Calculated properties

3R-AgCrO2 by r2SCAN+U -> electron DOS mass 1.23 m_0, minimum CB to CB+1 separation ΔE_min around the CBM 0.63 eV, m*e along the lightest axis 0.55 m_0, largest principal value of the conduction-band effective mass tensor 1.30 m_0, energy separation to the next conduction band at the CBM 1.25 eV, m*_DOS,h 14.20 m_0
trigonal Li2SnCl6 (P-31m) by r2SCANh -> computed Eg^dir 3.48 eV, density ρ 2.97 g/cm³
monoclinic WSe4 (Cm) by r2SCAN+D4, averaged at 300 K -> direction-averaged hole mass 1.62 m_0
C2H (P-3m1) by LDA -> density ρ 2.30 g/cm³
tetragonal PdSc2RuTe2 (P-4m2) by optB86b-vdW -> density ρ 7.31 g/cm³, energy relative to competing phases 115 meV per atom
monoclinic Li8GeO6 (Cm) by HSE06 -> magnetic moment per atom 0.00 μB per atom
rhombohedral Li3InTe2I2 (R-3m) by r2SCAN, of the electrons alone, at long wavelengths -> birefringence δ 0.427, refractive index (RI) 2.587
tetragonal Sc2TcPt (P4/mmm) by r2SCAN -> volume per atom 17.2 Å^3/atom
CaTa3ON5 (Cmcm) by r2SCAN -> density ρ 9.06 g/cm³, energy relative to competing phases 58 meV per atom, cohesive energy Ec 6.88 eV/atom
rhombohedral LiSn2P2 (R-3m) by r2SCAN+rVV10 -> density ρ 4.69 g/cm³, energy relative to competing phases -2 meV per atom, cohesive energy Ec 3.41 eV/atom, DOS at the Fermi level 0.25 per eV per atom
monoclinic Ti2WS8 (P21/m) by r2SCAN+rVV10 -> magnetic moment per atom 0.00 μB per atom
rhombohedral Ca3B2N4 (R-3) by r2SCAN -> volume per atom 14.1 Å^3/atom
LiGeS (R-3m) by HSE06 -> ΔHf -0.83 eV/atom
orthorhombic MoPoTe (Pnma) by r2SCAN -> ΔHf -0.15 eV/atom
trigonal KBa2Se2Cl (P3m1) by vdW-DF-cx -> ΔHf -2.03 eV/atom
tetragonal SrCaCu2O4 (I4/mmm) by vdW-DF-cx -> ΔHf -1.87 eV/atom
cubic Ca3CTe (Pm-3m) by HSE06 -> computed Eg^dir 0.07 eV, density ρ 3.41 g/cm³, energy relative to competing phases 198 meV per atom
orthorhombic AuTl2As (Cmcm) by r2SCAN -> ΔHf -0.06 eV/atom
half-Heusler LiCdP by r2SCAN, harmonic -> r2SCAN frequency of the lowest optical mode at Γ (negative values denote imaginary frequencies) 207 cm⁻¹, r2SCAN maximum zone-center phonon frequency without the nonanalytic correction 292 cm⁻¹, lowest wavenumber of the cell-doubling phonons calculated with r2SCAN (negative if imaginary) 68 cm⁻¹, r2SCAN most negative phonon frequency (0 if no imaginary modes) 0 cm⁻¹, maximum phonon frequency (r2SCAN) 352 cm⁻¹, centre of gravity of the r²SCAN vibrational density of states 211 cm⁻¹
orthorhombic TbNiSi3 (Cmmm), element: Ni by r2SCAN -> mean Ni 2p3/2 core-level shift due to screening 0.12 eV
orthorhombic Tl2AgCuS2 (Pccm) by r2SCAN -> static dielectric constant ε0 47.7
Na2TlIrF6 (R3) by r2SCANh -> magnetic moment per atom 0.00 μB per atom
hexagonal LuRh6SiAs3 (P-6m2) by r2SCAN, from the optical spectrum -> ħω_p (Drude) 3.07 eV
trigonal Mg3Al3C3N (P3m1) by r2SCAN -> density ρ 2.96 g/cm³, cohesive energy Ec 4.68 eV/atom